[DFT-r2SCAN] LuCoSi (space group Pnma, #62): field gradient Vzz (Lu) = -8.17 ×10²¹ V/m², field gradient's asymmetry (Lu) = 0.87, quadrupole coupling size (Lu) = 689 MHz, highest NQR line (Lu) = 136 MHz, field gradient Vzz (Co) = 4.76 ×10²¹ V/m², field gradient's asymmetry (Co) = 0.94
[r²SCAN+rVV10] SrCaPbCl6 (space group P42nm, #102): field gradient Vzz (Sr) = 2.48 ×10²¹ V/m², field gradient's asymmetry (Sr) = 0.52, quadrupole coupling size (Sr) = 18.3 MHz, highest NQR line (Sr) = 2.98 MHz, field gradient Vzz (Ca) = -0.83 ×10²¹ V/m², field gradient's asymmetry (Ca) = 0.79
[DFT-r2SCAN] Ra2Fe2OSe2F2 (space group I4/mmm, #139): field gradient Vzz (Ra) = -10.5 ×10²¹ V/m², field gradient's asymmetry (Ra) = 0.02, field gradient Vzz (Fe) = 10.8 ×10²¹ V/m², field gradient's asymmetry (Fe) = 0.01, field gradient Vzz (O) = -5.42 ×10²¹ V/m², field gradient's asymmetry (O) = 0.05
[DFT-r2SCAN] La4FeZn (space group C2/c, #15): field gradient Vzz (Fe) = -1.68 ×10²¹ V/m², field gradient's asymmetry (Fe) = 0.98, field gradient Vzz (Zn) = -2.51 ×10²¹ V/m², field gradient's asymmetry (Zn) = 0.74, quadrupole coupling size (Zn) = 7.39 MHz, highest NQR line (Zn) = 2.04 MHz
[DFT-r2SCAN] ScMg4 (space group I4/mmm, #139): field gradient Vzz (Sc) = 1.72 ×10²¹ V/m², field gradient's asymmetry (Sc) = 0.00, quadrupole coupling size (Sc) = 9.15 MHz, highest NQR line (Sc) = 1.96 MHz
[DFT-r2SCAN] Hf4Co3Cu (space group Pmm2): field gradient Vzz (Cu) = 5.61 ×10²¹ V/m², field gradient's asymmetry (Cu) = 0.45, quadrupole coupling size (Cu) = 29.8 MHz, highest NQR line (Cu) = 15.4 MHz
[DFT-r2SCAN] Sr3NbN3 (space group P63/m, #176): field gradient Vzz (Sr) = 9.62 ×10²¹ V/m², field gradient's asymmetry (Sr) = 0.21, quadrupole coupling size (Sr) = 71.0 MHz, highest NQR line (Sr) = 11.8 MHz, field gradient Vzz (Nb) = 29.0 ×10²¹ V/m², field gradient's asymmetry (Nb) = 0.00
[DFT-r2SCAN] NaIO2F2 (space group Cmcm, #63): field gradient Vzz (F) = 12.7 ×10²¹ V/m², field gradient's asymmetry (F) = 0.17
[r²SCAN+rVV10] La2AgGaSe5 (space group Cmc21): field gradient Vzz (Ag) = 2.15 ×10²¹ V/m², field gradient's asymmetry (Ag) = 0.35, field gradient Vzz (Ga) = -1.57 ×10²¹ V/m², field gradient's asymmetry (Ga) = 0.55, quadrupole coupling size (Ga) = 6.49 MHz, highest NQR line (Ga) = 3.40 MHz
[DFT-r2SCAN] HfPd3Ga2 (space group P-3m1, #164): field gradient Vzz (Hf) = -6.59 ×10²¹ V/m², field gradient's asymmetry (Hf) = 0.00, quadrupole coupling size (Hf) = 537 MHz, highest NQR line (Hf) = 115 MHz
[DFT-r2SCAN] Sr2AgO2F (space group R-3m, #166): field gradient Vzz (O) = 8.51 ×10²¹ V/m², field gradient's asymmetry (O) = 0.00, quadrupole coupling size (O) = 5.27 MHz, highest NQR line (O) = 1.58 MHz, field gradient Vzz (F) = -1.72 ×10²¹ V/m², field gradient's asymmetry (F) = 0.00
[r²SCAN+rVV10] Cs2Sc2TiS6 (space group C2/m, #12): field gradient Vzz (Cs) = -16.4 ×10²¹ V/m², field gradient's asymmetry (Cs) = 0.04, quadrupole coupling size (Cs) = 1.36 MHz, highest NQR line (Cs) = 0.292 MHz, field gradient Vzz (Sc) = 0.22 ×10²¹ V/m², field gradient's asymmetry (Sc) = 0.53